| Crystal | System | Theory | Remark | Work function of the surface without the monolayer [eV] |
|---|---|---|---|---|
| clean copper (111) surface | ordered monolayer of the thiol C4H10S (R-SH → RS* + ½ H2, R = butyl), molecular coverage 5.21 nm⁻², 2 per periodic cell | BEEF-vdW on rev-vdW-DF2 geometries | not checked against measurements | 4.99 |